{"compound": "amorphous InGaZnO₄ generated with a cooling rate of 3 K/ps", "system": "In atom (bonded to 6 O; 3.78 Å from the defect) at interstitial H (charge -1; as H on metal; nearest metals In at 1.8 Å, Ga at 1.9 Å, Ga at 2.5 Å, Ga at 2.8 Å and In at 3.8 Å)", "method": "r2SCAN", "remark": "not checked against measurements; a learned potential made the glass; usually not the lowest form at this charge; includes a lasting rearrangement of the glass; without the cell's charged background, about 0.2 eV higher per unit of positive charge; with the core hole its sign may differ", "initial-state In 1s binding energy relative to the average for indium in the defect-free film [eV]": -0.52, "initial-state contribution to the In 1s binding energy shift, referenced to the same atom with no defect present [eV]": -0.13}